DFT results

Q: What does r2SCAN+rVV10 give for the (100) face of ScIr$_3$B (scandium iridium boride) in Pm-3m, no. 221?
A: The surface energy is 2.48 J/m².

Q: What does DFT (r2SCAN) give for zinc-blende CdSe in F-43m?
A: The energy of formation is -0.77 eV per atom.
In experiments on CdSe (hexagonal, P63mc), the formation enthalpy is -136 kJ/mol.

Task: estimate the DFT (r2SCAN) result for Ni$_3$PdSn$_4$ intermetallic in P2$_1$/m, no. 11.
Answer: bulk modulus 123 GPa

Q: What does r2SCANh give for CoIn$_8$Ga$_7$Sb$_{16}$ (cobalt indium gallium antimonide) in I-42m, no. 121?
A: The largest atomic moment is 2.35 μB and the magnetisation is 0.03 T.